Calculated properties

According to PBEsol, Ru at the Ir position in Ir₂MnV (space group P4/mmm, no. 123) (1 out of 16) (remark: doubtful) has a N(E) within ~0.4 eV of EF of 0.862 states/eV per atom, a spin polarization near the Fermi level of -24.93 %, a total spin moment ms of the cell of 12.87 Bohr magnetons and a highest spin moment of any atom of 2.138 Bohr magnetons.